Simulation summary

MPB, on r²SCAN with the gap of HSE06 predicts that hexagonal Li$_2$Mg$_2$S$_3$ [P6$_3$/mmc] has a shortest anomalous-dispersion wavelength λ$_{min}$ of a waveguide of 629 nm.
MPB, on r²SCAN with the gap of HSE06 predicts that Zn2Be3Si5N10 [Pc] has a shortest anomalous-dispersion wavelength λ$_{min}$ of a waveguide of 495 nm.
MPB, on r²SCAN with the gap of HSE06 gives Ba2HfTiO6 [Fm-3m] a shortest anomalous-dispersion wavelength λ$_{min}$ of a waveguide of 638 nm.
MPB, on r²SCAN with the gap of HSE06 gives Lu2Sc2Hf3O12 [P-1] a shortest anomalous-dispersion wavelength λ$_{min}$ of a waveguide of 530 nm.
MPB, on r²SCAN with the gap of G0W0 from r²SCAN gives GaAl(BO3)2 [R-3] (gap: G0W0) a shortest anomalous-dispersion wavelength λ$_{min}$ of a waveguide of 470 nm.
r²SCAN+D4 with the gap of HSE06 gives orthorhombic GeS (remark: the shortest wavelength that was tried) a shortest anomalous-dispersion wavelength λ$_{min}$ of a waveguide of 805 nm.
MPB, on r²SCAN gives tetragonal CaLi$_2$O$_4$Ti [I-42m] (gap: own) a shortest anomalous-dispersion wavelength λ$_{min}$ of a waveguide of 702 nm.
MPB, on r²SCAN with the gap of G0W0 from r²SCAN predicts that orthorhombic Al$_2$LaO$_6$Y [Pmn2$_1$] (gap: G0W0) has a shortest anomalous-dispersion wavelength λ$_{min}$ of a waveguide of 480 nm.